{"compound": "VCr7", "space_group": "I4/mmm", "system": "(100) surface, 4.0 Å film", "method": "r2SCAN+rVV10", "workfunction [eV]": 4.78}
{"compound": "La2Pt3NiIn2", "space_group": "P3m1", "method": "optB88-vdW", "remark": "doubtful: it includes the strain energy of another functional's geometry", "formation enthalpy [eV/atom]": -0.75}
{"compound": "NaLiBa2H6", "space_group": "P4/mmm", "system": "neutral Ba-on-Li antisite, 40 atoms/cell", "method": "HSE06 hybrid DFT", "theoretical largest energy gap near the Fermi level [eV]": 2.372, "theoretical ε(lowest unoccupied) − ε(highest occupied) [eV]": 0.247, "net spin magnetization integrated over the cell [Bohr magnetons]": 1, "highest spin moment of any atom [Bohr magnetons]": 0.073}
{"compound": "MgCdZn4O6", "space_group": "P3", "system": "Ga replacing Zn (site 1 of 2), 1 out of 12", "method": "r2SCAN+SOC", "remark": "doubtful: it includes the strain energy of another functional's geometry", "substitution energy E_sub [eV]": -0.31}
{"compound": "CrMn2Co (110) surface", "space_group": "P4/mmm", "system": "film thickness 4.0 Å", "method": "PBEsol+SOC", "remark": "doubtful", "electronic density of states near the Fermi level (within about 0.2 eV) [states/eV per atom]": 1.018, "highest spin moment of any atom [Bohr magnetons]": 2.747, "maximum absolute site-resolved orbital moment m_orb [Bohr magnetons]": 0.056}
{"compound": "HfTa3Si2", "space_group": "Fmm2", "system": "(110) surface, 6.6 Å film", "method": "r2SCAN meta-GGA", "electronic density of states near the Fermi level (within about 0.2 eV) [states/eV per atom]": 0.831}
{"compound": "ordered Ta0.375Nb0.625P", "space_group": "Amm2", "system": "neutral Ta-on-Nb antisite (site 2 of 4), 32 atoms per supercell, pure elements as reference", "method": "PET-OMat-S (machine-learned potential)", "defect formation enthalpy ΔHf [eV]": 0.12}
{"compound": "Sb2S3", "space_group": "P-1", "system": "Si replacing Sb (site 3 of 4), 1 out of 16", "method": "r2SCAN+D3(BJ)", "substitution energy E_sub [eV]": 0.30}
{"compound": "FeCo4PtNi6", "space_group": "Immm", "method": "DFT (PBEsol)", "net magnetization [μB/atom]": 1.16}
{"compound": "Zr2CoAl8", "space_group": "P4/mmm", "system": "neutral vacancy on the Al sublattice (site 2 of 3), 33 atoms per supercell, pure elements as reference", "method": "MACE-MPA-0 (machine-learned potential)", "defect formation enthalpy ΔHf [eV]": 1.69}
{"compound": "MoNi2Cu", "space_group": "P4/mmm", "method": "HSE06 hybrid DFT", "theoretical electronic band gap [eV]": 0.00}
{"compound": "TaW2MoN4 (11-20) surface", "space_group": "P-6m2", "system": "film thickness 7.1 Å", "method": "HSE06 hybrid DFT", "workfunction [eV]": 4.27}
{"compound": "Ga5AlN3As3 (10-10) surface", "space_group": "P31m", "system": "film thickness 5.3 Å", "method": "HSE06 hybrid DFT", "remark": "doubtful: it includes the strain energy of another functional's geometry", "surface energy γ [J/m^2]": 0.24}
{"compound": "Fe3SnGe (10-11) surface", "space_group": "R-3m", "system": "film thickness 8.5 Å", "method": "DFT (PBEsol)", "workfunction [eV]": 4.59}
{"compound": "Ni2In3", "space_group": "P-3m1", "system": "Ta replacing In (6-fold site), 1 out of 18", "method": "r2SCAN+SOC", "electronic density of states near the Fermi level (within about 0.4 eV) [states/eV per atom]": 0.363}
{"compound": "Pd2B", "space_group": "Pnnm", "system": "Ga replacing Pd, 1 out of 16", "method": "PET-OMat-S (machine-learned potential)", "substitution energy E_sub [eV]": 1.41}
{"compound": "AmCl3 (0001) surface", "space_group": "P63/m", "system": "film thickness 8.2 Å", "method": "r2SCAN meta-GGA", "conduction band minimum below the vacuum level [eV]": 6.06}
{"compound": "Pb4CdSTe4", "space_group": "R-3m", "method": "DFT (PBEsol)", "remark": "without LO-TO splitting", "top zone-centre optical mode [cm-1]": 185}
{"compound": "BSe", "space_group": "P-3m1", "system": "2D form, 3 ML", "method": "DFT-LDA", "energy of cleavage [J/m^2]": 0.12}
{"compound": "ScIn4AlN6", "space_group": "C2", "system": "neutral vacancy on the In sublattice (site 3 of 4), 36 atoms per supercell, pure elements as reference", "method": "r2SCAN meta-GGA", "defect formation enthalpy ΔHf [eV]": 5.93}
{"compound": "ZrPdAg", "space_group": "P4/nmm", "system": "Hf replacing Zr, 1 out of 8", "method": "r2SCAN+SOC", "electronic density of states near the Fermi level (within about 0.4 eV) [states/eV per atom]": 0.596}
{"compound": "Hg2SnSiAs4 (100) surface", "space_group": "I-4", "system": "film thickness 15.0 Å", "method": "HSE06 hybrid DFT", "theoretical direct gap Eg,dir [eV]": 1.063}
{"compound": "L21 MnCo2Ge", "system": "Ni replacing Mn, 1 out of 8", "method": "PBEsol+DMFT", "maximum PM-phase persistent d-shell moment [Bohr magnetons]": 3.411, "maximum instantaneous local moment of a d shell [Bohr magnetons]": 3.590}
{"compound": "LaCO", "space_group": "C2/m", "system": "Ti replacing La, 1 out of 8", "method": "HSE06 hybrid DFT", "theoretical largest energy gap near the Fermi level [eV]": 3.110, "theoretical ε(lowest unoccupied) − ε(highest occupied) [eV]": 0.613, "net spin magnetization integrated over the cell [Bohr magnetons]": 1, "highest spin moment of any atom [Bohr magnetons]": 0.052}